Formula, Symmetry, System, Theory, Remark, ΔE relative to the C2/m ordered structure (52% unlike pairs) [meV per atom]
Ti7C2N5, "C2/m, monoclinic", "ordering with C2/m symmetry, 43% of pairs unlike", optB88-vdW, doubtful: it includes the strain energy of another functional's geometry, 3.127
Hf2Ti5N7, C2/m, C2/m order with 43% unlike pairs, r2SCAN+rVV10, doubtful: it includes the strain energy of another functional's geometry, -7.093